Computed values

crystal  symmetry  method  remark  result
C8H17N5O5Zn  C2  r²SCAN+rVV10  -  hole effective mass along the b axis 3.1 m_0; hole mass 16° off [10−1] 8.3 m_0
C14H15NO2  P-1  r²SCAN+rVV10  -  hole mass 14° off [101] 5.2 m_0; hole mass 19° off [01−1] 14 m_0; hole mass 27° off [10−1] 18 m_0
Zn2LiRb3F8  P-3m1  DFT (r2SCAN)  -  m_h (∥ ab) 6.1 m_0
SnNiF4  C2/c  r²SCAN+U  -  m_h at 9° to the (001) plane normal 3.9 m_0; hole effective mass along the b axis 4.2 m_0; hole effective mass at 9 degrees from the crystallographic a direction 13 m_0
BiNaFr2  P63/mmc  r²SCAN+rVV10  -  m_h (∥ ab) 2.6 m_0; hole effective mass along c 5.4 m_0
InBa3Sb3  Cmce  r²SCAN+rVV10  -  hole effective mass along c 0.26 m_0; hole effective mass along the b axis 0.89 m_0; hole mass along the a-axis 1.3 m_0
PbLiP3O9  P-1  DFT (r2SCAN)  -  effective mass of holes at 12° to the ac-plane normal 1.6 m_0; m_h* (6° from a*) 3.0 m_0; hole band mass in a direction inclined at 10° to [001] 11 m_0
CrFe3Zn2O8  R-3m  r²SCAN+U  -  m_h (∥ ab) 3.0 m_0; hole effective mass along c 3.0 m_0
CoZnF5  P21/c  r²SCAN+U  -  hole effective mass along the b axis 5.8 m_0; m_h* (10° from a*) 15 m_0; hole band mass in a direction inclined at 10° to [001] 50 m_0
WY2Ba3O9  P-3m1  DFT (r2SCAN)  -  m_h (∥ ab) 1.5 m_0; hole effective mass along c 8.3 m_0
CoMgBO4  Pnma  r²SCAN+U  -  hole effective mass along the b axis 4.2 m_0; hole effective mass along c 7.5 m_0; hole mass along the a-axis 9.5 m_0
ScGd3O6  Cmc21  DFT (r2SCAN)  -  hole effective mass along c 1.3 m_0; hole effective mass along the b axis 8.2 m_0; hole mass along the a-axis 8.9 m_0
Li2Cd3(SeO3)4  P-1  DFT (r2SCAN)  -  effective mass of holes at 17° to the ac-plane normal 2.2 m_0; hole effective mass at 7 degrees from the crystallographic a direction 3.4 m_0; effective hole mass along the ab-plane normal 46 m_0
TaFeZn2O6  P21/m  r²SCAN+U  -  hole effective mass along the b axis 3.0 m_0; m_h* (7° from a*) 3.7 m_0; hole band mass in a direction inclined at 7° to [001] 7.0 m_0
Cs3GeAsSe5  P21/c  r²SCAN+rVV10  -  hole effective mass along the b axis 6.6 m_0; hole mass 23° off [10−1] 11 m_0; hole mass 27° off [101] 14 m_0
SnTmCsCl6  P312  r²SCAN+rVV10  -  m_h (∥ ab) 8.2 m_0; hole effective mass along c 37 m_0
In2DyNaCl6  R3  r²SCAN+rVV10  -  m_h (∥ ab) 3.5 m_0; hole effective mass along c 1.5 m_0
C13H12F3NO2  P21  r²SCAN+rVV10  -  hole effective mass along the b axis 11 m_0
TaAlCa2O6  P4mm  DFT (r2SCAN)  -  m_h (∥ ab) 4.2 m_0; hole effective mass along c 1.7 m_0
Cu3Er2CsS5  Cmcm  DFT (r2SCAN)  -  hole effective mass along c 0.85 m_0; hole mass along the a-axis 1.9 m_0; hole effective mass along the b axis 7.1 m_0
ZrTlLiF6  P-31c  DFT (r2SCAN)  -  m_h (∥ ab) 3.0 m_0; hole effective mass along c 1.0 m_0
Ag2ScF5  Pnma  DFT (r2SCAN)  -  hole effective mass along the b axis 3.4 m_0; hole mass along the a-axis 31 m_0
MgZn2MoN4  I-42m  DFT (r2SCAN)  -  m_h (∥ ab) 1.1 m_0; hole effective mass along c 1.2 m_0
SrNaAs  Pnma  r²SCAN+rVV10  -  hole effective mass along the b axis 0.34 m_0; hole mass along the a-axis 1.3 m_0; hole effective mass along c 2.8 m_0
Y2AgNpO8  C2/m  DFT (r2SCAN)  Its Ag is formally divalent, but has no moment here. Opposed spins weren't tried, and may lie lower and have a far wider gap, so this state and its values may be false  hole effective mass along the b axis 1.6 m_0; hole mass 20° off [10−1] 7.2 m_0; m_h at 21° to the (001) plane normal 14 m_0
PbCs2I4  C2/m  r²SCAN+rVV10  -  hole effective mass along the b axis 0.86 m_0; hole mass along the a-axis 1.1 m_0; effective hole mass along the ab-plane normal 21 m_0
PtSc7Cl12  R-3  DFT (r2SCAN)  -  m_h (∥ ab) 18 m_0; hole effective mass along c 13 m_0
Na2K4TeO6  P21/c  DFT (r2SCAN)  -  hole mass 2° off [10−1] 11 m_0; hole effective mass along the b axis 12 m_0; hole mass 4° off [101] 21 m_0
CuMn2P3O12  P-1  r²SCAN+U  -  m_h at 20° to the (001) plane normal 16 m_0; hole mass 17° off [1−10] 35 m_0
MoMnBaO6  P312  r²SCAN+U  -  m_h (∥ ab) 2.6 m_0; hole effective mass along c 4.7 m_0
ReTlKCl6  P-31c  r²SCAN+rVV10  -  m_h (∥ ab) 5.3 m_0; hole effective mass along c 5.5 m_0
Sc2Ba3O5F2  I4/mmm  DFT (r2SCAN)  -  m_h (∥ ab) 1.4 m_0